formula  space group  functional  ΔHf [eV atom⁻¹]  experimental value
orthorhombic Na4SiO4  No. 63  HSE  -2.07  Na4SiO4 (monoclinic): formation enthalpy -2106 kJ/mol (298 K)